- β-Ga2O3 (C2/m) with Ce on 4.17% of the Ga sites (1.6×10²¹ cm⁻³), periodic array of neutral dopants, site beside 6 O, at the undoped r2SCAN lattice, site symmetry m, no spin-orbit coupling: TASK on r2SCAN geometries (remark: not checked against measurements; dopant states pin the Fermi level, so the carrier count is an estimate) mean energy of the minority-spin Ce f level in the conduction band (above the valence band edge) 6.35 eV, bottom of the minority-spin Ce f level in the conduction band (above the valence band edge) 6.13 eV, top of the minority-spin Ce f level in the conduction band (above the valence band edge) 6.82 eV, filling of the minority-spin Ce f level in the conduction band 0.0 %, share on Ce of the minority-spin Ce f level in the conduction band 89 %